Crystal  Symmetry  System  Method  Remark  Result
Co50W50 with an amorphous structure  -  quenched from the melt, spins initialised parallel, no thermal vibrations, 1/ρ = 1/ρ↑ + 1/ρ↓  LDA + Kubo-Greenwood on PBEsol geometries  the same calculation in PBEsol missed its lab check on glasses; spin mixing could raise it; a learned potential made the glass  residual resistivity ρ_0 121 micro-ohm cm
CuAl2  I4/mcm  random distribution of Ni on the Cu sublattice, concentration 74% on the copper sublattice, 24.8 per 100 sites overall, frozen ions, orientationally averaged  LDA + Kubo-Greenwood on PBEsol geometries  the extrapolation to zero broadening is over 20% unsure  residual resistivity ρ_0 4.5 micro-ohm cm; residual resistivity per unit defect concentration 0.18 μΩ cm per % of sites
Al  Fm-3m  random distribution of Nb on the Al sublattice, 12.0 defects per 100 lattice sites, static lattice, directionally averaged  r2SCAN + Kubo-Greenwood on PBEsol geometries  -  residual resistivity ρ_0 82.3 micro-ohm cm; residual resistivity per unit defect concentration 6.8 μΩ cm per % of sites
TiSi2  Fddd  random distribution of F on the Si sublattice, concentration 18% on the silicon sublattice, 11.9 per 100 sites overall, frozen ions, orientationally averaged  PBEsol + Kubo-Greenwood  the lattice partly rebuilt itself on relaxing  residual resistivity ρ_0 182 micro-ohm cm; residual resistivity per unit defect concentration 15 μΩ cm per % of sites
W36Si24C40 with an amorphous structure  -  static configuration from a melt quench  LDA + Kubo-Greenwood on PBEsol geometries  the same calculation in r2SCAN missed its lab check on glasses; glasses richer in Si come out far too low; some light atoms bonded to each other; a learned potential made the glass  residual resistivity ρ_0 246 micro-ohm cm
Mo  Im-3m  random distribution of Ru on the Mo sublattice, 6.0 defects per 100 lattice sites, static lattice, directionally averaged  PBEsol + Kubo-Greenwood  -  residual resistivity ρ_0 13.9 micro-ohm cm; residual resistivity per unit defect concentration 2.3 μΩ cm per % of sites
Ta  Im-3m  random distribution of Mo on the Ta sublattice, 12.0 defects per 100 lattice sites, static lattice, directionally averaged  LDA + Kubo-Greenwood on PBEsol geometries  spin-orbit coupling, which is left out, would probably raise it  residual resistivity ρ_0 7.8 micro-ohm cm; residual resistivity per unit defect concentration 0.65 μΩ cm per % of sites
Ru54Si36N10 with an amorphous structure  -  static configuration from a melt quench  LDA + Kubo-Greenwood on PBEsol geometries  the same calculation in r2SCAN missed its lab check on glasses; quenched so fast that a real film may be bonded otherwise; a learned potential made the glass  residual resistivity ρ_0 234 micro-ohm cm